Computed values

compound; symmetry; theory; net spin moment [μ_B/atom]
rhombohedral Ti3Pb4TeO13; R3m; r2SCAN meta-GGA; 0.00